Simulation summary

At the GGA-PBEsol level, Pt substituting for Rh in CdRh2O4 (I41/amd) (1 in 8) shows a substitution energy of 1.56 eV.
According to N12, the Si_P defect in chalcopyrite ZnSnP2 (I-42d, #122) (1 out of 16) (remark: doubtful: it includes the strain energy of another functional's geometry) has a substitution energy of 1.65 eV.